Crystal, System, Functional, Remark, Isotropic hyperfine parameter a for ²⁷Al [MHz], Axial part b of the aluminum-27 hyperfine interaction (A∥ = A_iso + 2b) [MHz]
wurtzite aluminum nitride, "Ti(Al)-Si(Al), charge +1, spin 1/2, about C1 symmetry, nucleus: Al with 4 N at 1.88 to 1.89 Å, 3.14 Å from the atom with the most spin", DD-PBE0 on HSE06 geometries, the isotropic part lacks core polarization, 9.71, 0.88
sapphire (aluminum oxide), "Hf(Al)-C(Al), charge +1, spin 1/2, about C3 symmetry, nucleus: Al with 6 O at 1.77 to 2.21 Å, 3.0 Å from the atom with the most spin, mean of 3 alike", DD-PBE0 on HSE06 geometries, this charge is never the stable one; the isotropic part lacks core polarization, 5.88, 1.11